When As substituting for Se (site 2 of 3) in Pb6Se5Te (space group Pmmm) (1 in 20) is calculated with DFT-r2SCAN (remark: doubtful: the k-mesh, or the interpolation on it, may be too coarse), the substitution energy E_sub is 1.5 eV.
We ran WC on a Zn-for-Au substitution (site 1 of 3) in La2Au4Al3Si (space group P-4m2, no. 115) (on 1 of 16 sublattice sites) (remark: doubtful: it includes the strain energy of another functional's geometry) and found that its substitution energy E_sub is 0.7 eV.